- clean C54 TiSi₂(001) surface, intact adsorbed SiH4, at a coverage of 0.64/nm²: r2SCAN on r2SCAN+rVV10 geometries (remark: the thin slab distorts; the surface is metastable, as it has a lower form) work function after adsorption 4.11 eV
- clean Mo(110) surface, intact adsorbed NH2, at a coverage of 0.89/nm²: r2SCAN on r2SCAN+rVV10 geometries work function after adsorption 4.30 eV
- bare TiN(100), intact adsorbed MeSH, coverage 0.86 per nm²: r2SCAN on r2SCAN+rVV10 geometries work function after adsorption 2.36 eV
- clean Ir(111) surface, intact adsorbed NH3, at a coverage of 0.98/nm²: r2SCAN on r2SCAN+rVV10 geometries work function after adsorption 4.53 eV
- clean W(110) surface, reacted B2H6 (split into BH3 (on W), BH2 (on W) and H (on W)), at a coverage of 0.88/nm²: r2SCAN on r2SCAN+rVV10 geometries (remark: other products may be lower) work function after adsorption 4.87 eV
- Ru(0001), with a full layer of H in fcc hollows, reacted MeCHO (turned into C2H5O (with H from the slab, on Ru)), coverage 0.99 per nm²: r2SCAN on r2SCAN+rVV10 geometries (remark: other products may be lower) work function after adsorption 4.32 eV
- clean Cu(111) surface, reacted InMe3 (split into CH3In (on Cu) and 2 × CH3 (on Cu)), at a coverage of 1.14/nm²: r2SCAN on r2SCAN+rVV10 geometries (remark: other products may be lower) work function after adsorption 3.85 eV
- bare NiSi (010) substrate (Pnma axes, b < a, c), reacted CF2 (split into CF (on Ni and Si) and F (on Si)), at a coverage of 0.89/nm²: r2SCAN on r2SCAN+rVV10 geometries (remark: the thin slab distorts; the surface is metastable, as it has a lower form; other products may be lower) work function after adsorption 5.24 eV
- clean Rh(111) surface, adsorbed product of the step W(CO)5* → W(CO)4* + CO* (earlier: W(CO)6 dissociates at its bond to CO), at a coverage of 1.01/nm²: r2SCAN on r2SCAN+rVV10 geometries (remark: the product may have lower forms) work function after adsorption 5.72 eV
- clean (110)-oriented RuAl surface, reacted SiMe3(OMe) (split into C3H9OSi (on Al and Ru) and CH3 (on Al and Ru)), at a coverage of 1.00/nm²: r2SCAN on r2SCAN+rVV10 geometries (remark: other products may be lower) work function after adsorption 3.86 eV
- clean Co(0001) surface, reacted SiCl4 (split into Cl2Si (on Co) and 2 × Cl (on Co)), at a coverage of 1.19/nm²: r2SCAN on r2SCAN+rVV10 geometries (remark: other products may be lower) work function after adsorption 5.14 eV
- clean (110)-oriented NiAl surface, intact adsorbed HNMe2, at a coverage of 1.08/nm²: r2SCAN on r2SCAN+rVV10 geometries work function after adsorption 3.61 eV
- uncovered (111) face of CoSi₂ with a terminal silicon–cobalt–silicon trilayer, adsorbed atomic S, at a coverage of 0.91/nm²: r2SCAN on r2SCAN+rVV10 geometries (remark: a bond of the surface opens) work function after adsorption 5.22 eV